Computed values

With r2SCAN+rVV10, we obtain for wurtzite-type GaN with yttrium substituted on 16.7% of the cation sites (Ga40Y8N48 SQS (one configuration), (0001) film strained biaxially by -2%, homogeneous +P to -P or reverse switching through the layered hexagonal structure) (remark: not checked against measurements) a polarization switching barrier of 528.7 meV per formula unit and an energy of the switched state relative to the initial state, with the dopant sites unchanged of 4.6 meV per formula unit.
Calculations on wurtzite-type GaN with indium substituted on 33.3% of the cation sites (film orientation (0001), -2% biaxial strain, single quasi-random Ga32In16N48 supercell, lowest unconstrained path located for switching 48 formula units) with r2SCAN+rVV10 (remark: not checked against measurements) yield a polarization switching barrier of 120.2 meV per formula unit.
Calculations on GaN (wurtzite, P6_3mc) ((0001) film, εxx = εyy = -3%, lowest unconstrained switching pathway found, 48 f.u. switched) with r2SCAN+rVV10 (remark: not checked against measurements) yield a polarization switching barrier of 148.2 meV per formula unit.
Calculations on charge-compensated Al/Ge co-doped polar orthorhombic HfO2 (Pca2_1) with Al on 12.5% and Ge on 6.25% of cation sites and vacancies on 3.12% of O sites (cell relaxed to zero stress, single Hf26Al4Ge2O62 SQS, all units switched together via the tetragonal structure) with GGA-PBEsol (remark: not checked against measurements; the polar phase is strongly distorted; the tetragonal structure is distorted) yield a polarization switching barrier of 38.3 meV per formula unit, an energy of the switched state relative to the initial state, with the dopant sites unchanged of 21.1 meV per formula unit and a ferroelectric polarization Ps along c, half of the total reversal 2P_s of 33.2 μC/cm².
Calculations on Al0.67Sc0.33N (wurtzite), Ca content 2.08% and Hf content 2.08% of cation sites (no applied stress, one quasirandom Al30Sc16HfCaN48 supercell, single-domain homogeneous reversal by way of the h-BN-type structure) with DFT-LDA (remark: not checked against measurements) yield a polarization switching barrier of 42.4 meV per formula unit, an energy of the switched state relative to the initial state, with the dopant sites unchanged of 7.6 meV per formula unit and a ferroelectric polarization Ps along c, half of the total reversal 2P_s of 104.0 μC/cm².
Calculations on wurtzite AlN with Hf on 18.8% of the cation sites and compensating vacancies on 6.25% of the cation sites (stress-free, one quasi-random Al36Hf9N48 cell, lowest unconstrained path found for polarization reversal in 48 formula units) with r²SCAN (remark: not checked against measurements) yield a polarization switching barrier of 49.3 meV per formula unit.
With r2SCAN+rVV10, we obtain for Pca2₁ ZrO2 with 6.25% Mn on cation sites, compensated by vacancies on 3.12% of O sites (cell relaxed to zero stress, single Zr30Mn2O62 SQS, all units switched together via the tetragonal structure) (remark: not checked against measurements; probably an upper bound) a polarization switching barrier of 27.9 meV per formula unit.
With r2SCAN+rVV10, we obtain for Pca2₁ ZrO2 with 6.25% Co on cation sites, compensated by vacancies on 3.12% of O sites (zero external stress, single Zr30Co2O62 SQS cell, lowest-lying free (unconstrained) switching path found, 32-f.u. cell) (remark: not checked against measurements; its saddle is one of uniform reversal) a polarization switching barrier of 20.1 meV per formula unit.
Calculations on polar orthorhombic (Pca21) ZrO2 with In on 12.5% of the cation sites and compensating vacancies on 3.12% of the O sites (stress-free, one quasi-random Zr28In4O62 cell, uniform polarization reversal with oxygen crossing the cation planes, through Pbcm) with r2SCAN+rVV10 (remark: not checked against measurements) yield a polarization switching barrier of 132.0 meV per formula unit, an energy of the switched state relative to the initial state, with the dopant sites unchanged of 6.4 meV per formula unit and a ferroelectric polarization Ps along c, half of the total reversal 2P_s of 68.8 μC/cm².
With r2SCAN+rVV10, we obtain for polar orthorhombic (Pca21) HfO2 with Zr on 50% of the cation sites, with the dopants filling adjacent cation planes in turn, normal to the polar phase's b axis (stress-free, Hf16Zr16O64 cell, lowest unconstrained path found for polarization reversal in 32 formula units) (remark: not checked against measurements) a polarization switching barrier of 58.7 meV per formula unit.
Calculations on wurtzite AlN:Y with 8.33% cation substitution and Y columns running along the c axis (Al44Y4N48 cell relaxed to zero stress, spatially uniform P reversal passing through the layered hexagonal configuration) with r2SCAN+rVV10 (remark: not checked against measurements) yield a polarization switching barrier of 287.1 meV per formula unit and an energy of the switched state relative to the initial state, with the dopant sites unchanged of 0.0 meV per formula unit.
Calculations on wurtzite-type Al0.67Sc0.33N with lanthanum substituted on 8.33% of the cation sites (Al28Sc16La4N48 SQS (one configuration), (0001) film strained biaxially by +2%, homogeneous +P to -P or reverse switching through the layered hexagonal structure) with r2SCAN+rVV10 (remark: not checked against measurements) yield a polarization switching barrier of 194.4 meV per formula unit, an energy of the switched state relative to the initial state, with the dopant sites unchanged of 11.0 meV per formula unit and a ferroelectric polarization Ps along c, half of the total reversal 2P_s of 91.8 μC/cm².